According to DFT-r2SCAN, the lanthanum platinum arsenide La2Pt3As (No. 69) has a C_abs/V of a small sphere in water (400–700 nm) of 14 μm²/μm³ and a C_abs/V of a small sphere in water (700–1350 nm) of 4.4 μm²/μm³.

According to DFT-r2SCAN, KO8P2Pa (No. 147) has a distance to the convex hull of 13 meV/atom, an energy of cohesion of 5.91 eV per atom, a mass per unit volume of 3.86 g/cc and a ΔE_f with SOC of -2.860 eV per atom.

At the DFT-r2SCAN level, Y3MgAu4 intermetallic (No. 166) shows a spectral reflectance R(λ) at 450 nm of 38 %, a spectral reflectance R(λ) at 550 nm of 47 %, a spectral reflectance R(λ) at 633 nm of 62 % and a spectral reflectance R(λ) at 650 nm of 64 %.

At the r2SCAN+U level, the sodium actinium plutonium oxide Na2AcPuO6 (No. 14) shows a minimum plutonium–oxygen bond distance d_min of 1.98 Å, a minimum sodium–oxygen bond distance d_min of 2.34 Å and a minimum actinium–oxygen bond distance d_min of 2.43 Å.